First-principles data

* CdAg2S2 (P-3m1): LDA (remark: doubtful) density of states within about 0.2 eV of the Fermi level 0.039 states/eV per atom